Simulation summary

Q: What does a calculation of effective masses (r2SCAN on HSE06's structure, without spin-orbit coupling) give for tin monoxide (Pbca)?
A: The depth of the highest opposite-spin valence state below the valence band maximum is 0.00 eV and the larger of the average electron and hole effective masses in r2SCAN is 0.79 m_0.

Q: What does a calculation of effective masses (r2SCAN on HSE06's structure, without spin-orbit coupling) give for Zn<sub>2</sub>SeS (P-4m2)?
A: The depth of the highest opposite-spin valence state below the valence band maximum is 0.00 eV.

Task: estimate the a calculation of effective masses (r2SCAN on HSE06+D3's structure, without spin-orbit coupling) result for cadmium tetraiodomercurate (C2/m).
Answer: depth of the highest opposite-spin valence state below the valence band maximum 0.00 eV

Task: estimate the a calculation of effective masses (r2SCAN on HSE06's structure, without spin-orbit coupling) result for Ba<sub>2</sub>PbTeO<sub>6</sub> (C2/m).
Answer: depth of the highest opposite-spin valence state below the valence band maximum 0.00 eV

Q: What does a calculation of effective masses (r2SCAN on HSE06's structure, without spin-orbit coupling) give for Ba<sub>7</sub>HfSn<sub>6</sub>O<sub>21</sub> (R-3m)?
A: The depth of the highest opposite-spin valence state below the valence band maximum is 0.00 eV.

Q: What does a calculation of effective masses (r2SCAN on HSE06's structure, without spin-orbit coupling) give for Sr<sub>8</sub>Bi<sub>4</sub>Ta<sub>3</sub>SbO<sub>24</sub> (P-1)?
A: The depth of the highest opposite-spin valence state below the valence band maximum is 0.00 eV.

Task: estimate the a calculation of effective masses (r2SCAN on HSE06's structure, without spin-orbit coupling) result for K<sub>2</sub>Mg<sub>3</sub>SiP<sub>4</sub> (C222).
Answer: depth of the highest opposite-spin valence state below the valence band maximum 0.00 eV and larger of the average electron and hole effective masses in r2SCAN 0.89 m_0

Q: What does a calculation of effective masses (r2SCAN on HSE06's structure, without spin-orbit coupling) give for BaSrO<sub>2</sub> (P6<sub>3</sub>/mmc)?
A: The depth of the highest opposite-spin valence state below the valence band maximum is 0.00 eV.

Q: What does a calculation of effective masses (r2SCAN on HSE06+D3's structure, without spin-orbit coupling) give for zirconium triselenide (P2<sub>1</sub>/m)?
A: The depth of the highest opposite-spin valence state below the valence band maximum is 0.00 eV.

Q: What does a calculation of effective masses (r2SCAN on HSE06+D3's structure, without spin-orbit coupling) give for Hg<sub>2</sub>P<sub>2</sub>Se<sub>6</sub> (R-3)?
A: The depth of the highest opposite-spin valence state below the valence band maximum is 0.00 eV.

Task: estimate the a calculation of effective masses (r2SCAN on HSE06's structure, without spin-orbit coupling) result for K<sub>2</sub>RhGaH<sub>6</sub> (Fm-3m).
Answer: depth of the highest opposite-spin valence state below the valence band maximum 0.00 eV and larger of the average electron and hole effective masses in r2SCAN 0.30 m_0

Task: estimate the a calculation of effective masses (r2SCAN on HSE06+D3's structure, without spin-orbit coupling) result for Zr<sub>2</sub>Se<sub>3</sub>S<sub>3</sub> (Pm).
Answer: depth of the highest opposite-spin valence state below the valence band maximum 0.00 eV